At the DFT-PBE level, TiYSb in I4/mmm shows a net spin moment of 0.00 μB/atom.
According to DFT-HSE06, CuAgRbCl3 in P21 has a net spin moment of 0.00 μB/atom.
At the r²SCAN+rVV10 level, Co2CsTe2 in I4/mmm (remark: the magnetic order is undecided) shows a net spin moment of 0.00 μB/atom.
According to DFT-PBE, Be3Os2Fe in P63/mmc has a net spin moment of 0.05 μB/atom.
At the DFT-r2SCAN level, BaAu2Se2 in P41212 shows a net spin moment of 0.00 μB/atom.
At the DFT-r2SCAN level, Pd2Co5Lu12 in Imm2 shows a net spin moment of 0.02 μB/atom.
According to r²SCAN+rVV10, NiBr2 (nickel(II) bromide) in R-3m has a net spin moment of 0.00 μB/atom.
According to DFT-r2SCAN, Ga5PtBa5 in P-6m2 has a net spin moment of 0.06 μB/atom.
According to HSEsol, CsPbBr3 (cesium lead bromide) in R-3m has a net spin moment of 0.00 μB/atom.
At the DFT-r2SCAN level, Cu2YKAs2 in P-3m1 shows a net spin moment of 0.00 μB/atom.
At the r²SCAN+U level, Co8O9 in Cm shows a net spin moment of 0.00 μB/atom.
According to DFT-PBE, MoO3H3 in P-1 has a net spin moment of 0.00 μB/atom.